Computed values

Formula & Symmetry & System & Functional & Specific surface energy [J m-2] \\
\hline
Sc2Ni2Si & C2/c & (010) surface, 7.5 Å film & r2SCAN meta-GGA & 1.79 \\